First-principles data

1. Ni2Si2Zr in I4/mmm, (103) facet, no spin: DFT-r2SCAN workfunction 4.4 eV
2. cadmium difluoride in P4_2/mnm: r²SCAN+rVV10 magnetization M 0.0 Bohr magnetons per atom
3. Re2Ta in I4/mmm, (213) facet: DFT-r2SCAN E_surf 3.2 J m⁻²
4. AgInS4Si in I-4, boron substituting for silicon: the study of a defect (r²SCAN, along one configuration coordinate) RT width of the acceptor PL band 0.48 eV, total Huang-Rhys (HR) factor of the defect centre 19.5
5. ZnAl6GeP8 in Cm: DFT-r2SCAN B0 88 GPa
6. Ag3HfNaTe4 in P-43m: DFT-HSE06 calculated minimum vertical gap between the valence and conduction bands 2.97 eV
7. GdO19Ta7 in P-6c2: DFT-r2SCAN (remark: the magnetic order is undecided) magnetization M 0.3 Bohr magnetons per atom
8. As7Hg7MoP6 in R3, (01-15) facet: r²SCAN+rVV10 (remark: perhaps lowered by a distortion) E_surf 0.4 J m⁻²
9. Pd3Pt3Sn2Si in P-62m: DFT-r2SCAN calculated band gap 0.0 eV
10. Ba2HfO6Pd in Fm-3m: DFT-r2SCAN magnetization M 0.0 Bohr magnetons per atom
11. CdHg2SSe2 in Cmc2_1: r²SCAN+rVV10 volume per atom 28 Å³ per atom
12. ordered MgSe0.75S0.25 in I-42m, neutral magnesium monovacancy: r²SCAN+rVV10 net magnetic moment of the vacancy supercell relative to the pristine supercell 0.00 Bohr magnetons
13. Co2Pt9 in C2/m: DFT-r2SCAN maximum local magnetic moment 2.31 Bohr magnetons, magnetization 0.53 T, magnitude of the spin polarisation P at the Fermi energy 18 %, energy of the lowest non-ferromagnetic order relative to the ferromagnetic state 29 meV per magnetic atom
14. AlGeTe in R-3m: r²SCAN+rVV10 volume per atom 28 Å³ per atom
15. B10Mg3Na2Sc3 in P3m1: r²SCAN+rVV10 magnetization M 0.0 Bohr magnetons per atom
16. LuOs2SiC in Cmcm, ion: H, by: interstitial, directions: 1: a search for hops corrected in HSE06 (with a learned potential, which alone relaxed some or all structures) lowest barrier to long-range interstitial H migration with the HSE06 hybrid functional 0.35 eV